First-principles data

We ran r2SCAN with HSE06's shift on amorphous Te50Si32S18 (remark: a learned potential made the glass) and found that its optical constant n at 1550 nm is 2.662.

We ran r2SCAN with HSE06's shift on amorphous S50Te27Ge23 (remark: a learned potential made the glass) and found that its optical constant n at 1550 nm is 2.611.

When amorphous Te45S36P14Ge5 is calculated with r2SCAN with HSE06's shift (remark: a learned potential made the glass), the optical constant n at 1550 nm is 3.556.

When amorphous Se44Ge25Si20Ga11 is calculated with r2SCAN with HSE06's shift (remark: a learned potential made the glass), the optical constant n at 1550 nm is 3.116.

When amorphous Se54Sb26Ge20 is calculated with r2SCAN with HSE06's shift (remark: a learned potential made the glass), the optical constant n at 1550 nm is 3.435.

We ran r2SCAN with HSE06's shift on amorphous Ge0.2Sb0.3Se0.5 (remark: a learned potential made the glass) and found that its optical constant n at 1550 nm is 3.608.

We ran r2SCAN with HSE06's shift on amorphous S58Ge27Ag15 (remark: a learned potential made the glass) and found that its optical constant n at 1550 nm is 2.443.

We ran r2SCAN with HSE06's shift on amorphous Sb50S21As20Te9 (remark: a learned potential made the glass) and found that its optical constant n at 1550 nm is 4.554.

We ran r2SCAN with HSE06's shift on amorphous Te50S33Si17 (remark: a learned potential made the glass) and found that its optical constant n at 1550 nm is 3.379.

We ran r2SCAN with HSE06's shift on amorphous Se50Sb30Ge15As5 (remark: a learned potential made the glass) and found that its optical constant n at 1550 nm is 3.439.

When amorphous As41Te30Sb20Se9 is calculated with r2SCAN with HSE06's shift (remark: a learned potential made the glass), the optical constant n at 1550 nm is 4.543.

We ran r2SCAN with HSE06's shift on amorphous As43Te30Sb20Se7 (remark: a learned potential made the glass) and found that its optical constant n at 1550 nm is 4.703.

When amorphous Ge0.3P0.1Se0.2S0.4 is calculated with r2SCAN with HSE06's shift (remark: a learned potential made the glass), the optical constant n at 1550 nm is 2.421.

We ran r2SCAN with HSE06's shift on amorphous Se56Sb21Ge13Ag10 (remark: a learned potential made the glass) and found that its optical constant n at 1550 nm is 3.155.

When amorphous Ge44S30Sb20Sn6 is calculated with r2SCAN with HSE06's shift (remark: a learned potential made the glass), the optical constant n at 1550 nm is 4.319.

We ran r2SCAN with HSE06's shift on amorphous Se55Sb45 (remark: a learned potential made the glass) and found that its optical constant n at 1550 nm is 3.527.